Simulation summary

monoclinic HfO2 (space group P21/c), Ca on Hf's site next to F on O's site, charge 0, spin 1/2, on the O site with 3 Hf at a mean 2.08 Å, about C1 symmetry, nucleus: Hf with 7 O at 2.04 to 2.24 Å, 3.19 Å from the atom with the most spin / PBEsol on HSE06 geometries (remark: this charge is never the stable one; the isotropic part lacks core polarization) / isotropic hyperfine coupling constant of ¹⁷⁷Hf: -6.13 MHz / ¹⁷⁷Hf anisotropic hyperfine parameter b (A∥ = a + 2b): -0.22 MHz